Computed values

unimolecular decomposition of NbF5(NH3)(g) to NbF4(NH3)(g) and F(g)
functional: PBE0-D3(BJ)//ωB97X-D3(BJ)
remark: not checked against measurements
bond cleavage energy at 0 K: 5.32 eV